transition-state theory on ωB97M-V//r2SCAN+rVV10 predicts that the reaction C4H9S* + H* → BuSH at a full inhibitor layer of butanethiol (bound by BuSH + OH* → C4H9S* + H2O; 3.8 per nm²) on m-HfO2(-111) with surface hydroxyls present as bridging OH (2.3 nm⁻²) and terminal OH (2.3 nm⁻²) (supercell area of 1.31 nm²) (remark: r2SCAN+rVV10 missed its lab check on layers' densities and losses; the loss may only thin the layer; the saddle may be that of another motion) has a log10 of the net rate per site in s⁻¹, ignoring competing reactions (150 °C) of -4.6, a log10 of the net rate per site in s⁻¹, ignoring competing reactions (250 °C) of -0.2, a log10 of the net rate per site in s⁻¹, ignoring competing reactions (350 °C) of 2.8 and a log10 of the net rate per site in s⁻¹, ignoring competing reactions (450 °C) of 4.9. transition-state theory on rev-vdW-DF2//r2SCAN+rVV10 predicts that the reaction Al(iBu)3 → Al(iBu)2* + iBu* (Al(iBu)3 = triisobutylaluminium) at a full inhibitor layer of (dimethylamino)trimethylsilane (bound by SiMe3(NMe2) → SiC5H14N* + ½ H2; 2.0 per nm²) on bare W(110) (1.48 nm² cell, gas at 10 Pa) (remark: not checked against measurements; from a constrained structure, not a true saddle; the inhibitors move aside, over an unknown barrier; the product can fall back, so it assumes a further step that takes 1 s; with estimated vibrations) has a log10 of the net rate per site in s⁻¹, ignoring competing reactions (150 °C) of -27.0, a log10 of the net rate per site in s⁻¹, ignoring competing reactions (250 °C) of -25.0 and a log10 of the net rate per site in s⁻¹, ignoring competing reactions (350 °C) of -23.6. transition-state theory on optB88-vdW//r2SCAN+rVV10 gives the reaction Mo(PhEt)2 → Mo(PhEt)* + PhEt* (Mo(PhEt)2 = bis(ethylbenzene)molybdenum) on clean Cu(111) (in-plane cell area 1.48 nm², pressure of the gas 10 Pa) (remark: r2SCAN+rVV10 missed its lab check on sticking probabilities; a by-product's leaving isn't counted; a structure isn't fully relaxed; crowded by its periodic images; the adsorbed molecule is an ion; the path was followed in a higher electronic state; the product can fall back, so it assumes a further step that takes 1 s; the saddle covers only part of the step) a log10 of the net rate per site in s⁻¹, ignoring competing reactions (150 °C) of -5.1, a log10 of the net rate per site in s⁻¹, ignoring competing reactions (250 °C) of -1.8, a log10 of the net rate per site in s⁻¹, ignoring competing reactions (350 °C) of -1.6 and a log10 of the net rate per site in s⁻¹, ignoring competing reactions (450 °C) of -3.0. transition-state theory on HSE06-D3(BJ)//r2SCAN+rVV10 gives the reaction Si-H* + RuCp2 → Si-Ru(C5H5)* + CpH (RuCp2 = bis(cyclopentadienyl)ruthenium) on (101)-oriented α-cristobalite SiO2 with surface Si–H species at an areal density of 4.9 nm⁻² (in-plane cell area 1.63 nm², pressure of the gas 10 Pa) (remark: r2SCAN+rVV10 missed its lab check on sticking probabilities) a log10 of the net rate per site in s⁻¹, ignoring competing reactions (150 °C) of -23.7, a log10 of the net rate per site in s⁻¹, ignoring competing reactions (250 °C) of -18.3, a log10 of the net rate per site in s⁻¹, ignoring competing reactions (350 °C) of -14.9 and a log10 of the net rate per site in s⁻¹, ignoring competing reactions (450 °C) of -12.5. transition-state theory on r2SCAN+rVV10 gives the reaction RuCp2 → C10H9Ru* + H* (by C-H scission; RuCp2 = bis(cyclopentadienyl)ruthenium) on bare TiC(100) (1.21 nm² cell, gas at 10 Pa) (remark: this method missed its lab check on sticking probabilities; the product can fall back, so it assumes a further step that takes 1 s) a log10 of the net rate per site in s⁻¹, ignoring competing reactions (150 °C) of -2.5, a log10 of the net rate per site in s⁻¹, ignoring competing reactions (250 °C) of -2.0, a log10 of the net rate per site in s⁻¹, ignoring competing reactions (350 °C) of -1.7 and a log10 of the net rate per site in s⁻¹, ignoring competing reactions (450 °C) of -2.8. transition-state theory on rev-vdW-DF2//r2SCAN+rVV10 predicts that the reaction N-H* + HfCp(NMe2)3 → N-Hf(NMe2)3* + CpH (HfCp(NMe2)3 = (cyclopentadienyl)tris(dimethylamido)hafnium) on NH-covered TiN(111) with one group on every site that the next nitrogen layer would occupy (in-plane cell area 0.93 nm², pressure of the gas 10 Pa) (remark: this method missed its lab check on sticking probabilities; crowded by its periodic images; with estimated vibrations) has a log10 of the net rate per site in s⁻¹, ignoring competing reactions (150 °C) of -23.0, a log10 of the net rate per site in s⁻¹, ignoring competing reactions (250 °C) of -19.6, a log10 of the net rate per site in s⁻¹, ignoring competing reactions (350 °C) of -17.4 and a log10 of the net rate per site in s⁻¹, ignoring competing reactions (450 °C) of -15.7. transition-state theory on r2SCAN+rVV10 gives the reaction HfCp(NMe2)3 → Hf(C5H5)(NMe2)2* + NMe2* (HfCp(NMe2)3 = (cyclopentadienyl)tris(dimethylamido)hafnium) at a full inhibitor layer of benzenethiol (bound by PhSH → C6H5S* + ½ H2; 1.9 per nm²) on clean Ru(0001) (in-plane cell area 1.57 nm², pressure of the gas 10 Pa) (remark: not checked against measurements; the inhibitors move aside, over an unknown barrier; the product can fall back, so it assumes a further step that takes 1 s; with estimated vibrations) a log10 of the net rate per site in s⁻¹, ignoring competing reactions (150 °C) of -20.8, a log10 of the net rate per site in s⁻¹, ignoring competing reactions (250 °C) of -19.8 and a log10 of the net rate per site in s⁻¹, ignoring competing reactions (350 °C) of -19.8. transition-state theory on optB88-vdW//r2SCAN+rVV10 gives the reaction aniline → NHPh* + H* (by N-H scission, with the H going to the surface's N) on bare cubic TaN(100), distorted (in-plane cell area 1.54 nm², pressure of the gas 10 Pa) (remark: r2SCAN+rVV10 missed its lab check on sticking probabilities; a structure isn't fully relaxed; its electronic state is in doubt; the ideal slab's distortion is peculiar to this cell; the product can fall back, so it assumes a further step that takes 1 s; with estimated vibrations) a log10 of the net rate per site in s⁻¹, ignoring competing reactions (150 °C) of -3.8, a log10 of the net rate per site in s⁻¹, ignoring competing reactions (250 °C) of -3.0, a log10 of the net rate per site in s⁻¹, ignoring competing reactions (350 °C) of -2.4 and a log10 of the net rate per site in s⁻¹, ignoring competing reactions (450 °C) of -2.2. transition-state theory on optB88-vdW//r2SCAN+rVV10 predicts that the reaction Ru(acac)2(CO)2 → Ru(acac)2(CO)* + CO (Ru(acac)2(CO)2 = bis(acetylacetonato)dicarbonylruthenium) on amorphous TiO2 with 4.1 OH per nm² (1.46 nm² cell, gas at 10 Pa) (remark: r2SCAN+rVV10 missed its lab check on sticking probabilities; a lower, reacted state exists; one patch of a glass that a learned potential made; with estimated vibrations) has a log10 of the net rate per site in s⁻¹, ignoring competing reactions (150 °C) of -5.3, a log10 of the net rate per site in s⁻¹, ignoring competing reactions (250 °C) of -4.8, a log10 of the net rate per site in s⁻¹, ignoring competing reactions (350 °C) of -4.5 and a log10 of the net rate per site in s⁻¹, ignoring competing reactions (450 °C) of -4.3. transition-state theory on rev-vdW-DF2//r2SCAN+rVV10 gives the reaction Ru(PhEt)(Et-chd·H)* + H2 → RuH(PhEt)(Et-chd·H)* + H* (with that H on an atom that held the fragment) on β-Si3N4(0001) with 6.0 OH and 6.0 NH per nm², carrying the product of O-H* + Ru(PhEt)(Et-chd) → O-Ru(PhEt)(Et-chd·H)* (in-plane cell area 1.50 nm², pressure of the gas 10 Pa) (remark: not checked against measurements; a by-product's leaving isn't counted; a lower path may exist; a product has no bond to the surface, and might desorb; other bonds change too; the product can fall back, so it assumes a further step that takes 1 s; the slab has a lower form; with estimated vibrations) a log10 of the net rate per site in s⁻¹, ignoring competing reactions (150 °C) of -6.8, a log10 of the net rate per site in s⁻¹, ignoring competing reactions (250 °C) of -5.0, a log10 of the net rate per site in s⁻¹, ignoring competing reactions (350 °C) of -5.2 and a log10 of the net rate per site in s⁻¹, ignoring competing reactions (450 °C) of -6.0. transition-state theory on r2SCAN+rVV10 predicts that the reaction Hf(NMe2)4 → C8H23HfN4* + H* (by C-H scission; Hf(NMe2)4 = tetrakis(dimethylamido)hafnium) at a full inhibitor layer of butanethiol (bound by BuSH → C4H9S* + H*; 4.4 per nm²) on clean NiSi(010) (Pnma setting, b the shortest axis) (in-plane cell area 1.13 nm², pressure of the gas 10 Pa) (remark: not checked against measurements; a product has no bond to the surface, and might desorb; assumes that the H is carried off; crowded by its periodic images; the slab has a lower form; with estimated vibrations) has a log10 of the net rate per site in s⁻¹, ignoring competing reactions (150 °C) of -30.8, a log10 of the net rate per site in s⁻¹, ignoring competing reactions (250 °C) of -26.5 and a log10 of the net rate per site in s⁻¹, ignoring competing reactions (350 °C) of -23.6.